* Al1 Ga1 O3 (No. 148), ion: Cu, by: interstitial, directions: 1: HSE06 (on a learned potential's structures, which DFT didn't relax again where its forces were small, with any size correction from that potential's own relaxations, and in HSE06's lattice) lowest barrier to long-range interstitial Cu migration with the HSE06 hybrid functional 1.42 eV
* Ba1 Cs3 O4 P1 Te1 (No. 26), ion: Cu, by: interstitial, directions: 1: HSE06 (on a learned potential's structures, which DFT didn't relax again where its forces were small, with any size correction from that potential's own relaxations, and in HSE06's lattice) (remark: here with no correction for the supercell's size) lowest barrier to long-range interstitial Cu migration with the HSE06 hybrid functional 0.76 eV
* Al1 La3 O6 (No. 62), ion: Cu, by: interstitial, directions: 1: HSE06 (on a learned potential's structures, which DFT didn't relax again where its forces were small, with any size correction from that potential's own relaxations, and in HSE06's lattice) lowest barrier to long-range interstitial Cu migration with the HSE06 hybrid functional 1.88 eV
* ordered Hf$_{0.5}$Zr$_{0.5}$O$_{2}$ (No. 14), ion: Cu, by: interstitial, directions: 1: a search for hops corrected in HSE06 (with a learned potential, which alone relaxed some or all structures) lowest barrier to long-range interstitial Cu migration with the HSE06 hybrid functional 1.85 eV
* WSi2O6 (Pbcn), ion: Cu, by: interstitial, directions: 1: a search for hops corrected in HSE06 (with a learned potential, which alone relaxed some or all structures) lowest barrier to long-range interstitial Cu migration with the HSE06 hybrid functional 1.08 eV
* Nd3Ge2Si4N11 (P4bm), ion: Cu, by: interstitial, directions: 1: a search for hops corrected in HSE06 (with a learned potential, which alone relaxed some or all structures) (remark: here with no correction for the supercell's size) lowest barrier to long-range interstitial Cu migration with the HSE06 hybrid functional 2.71 eV